DFT results

When ZrCl4 adsorbed on a full inhibitor layer of aniline (bound by aniline → C6H6N* + ½ H2; 2.7 per nm²), less one molecule per cell, on clean (110) surface of tungsten (A = 1.48 nm² per cell) is calculated with r2SCAN+rVV10, the nearest-neighbour distance from the molecule's Cl to surface W is 2.53 Å, the nearest-neighbour distance from the molecule's Zr to surface W is 2.80 Å, the z(Zr, precursor) − z(top heavy atom, undisturbed layer) is 0.2 Å and the total Bader charge of the adsorbed molecule is -0.85 e.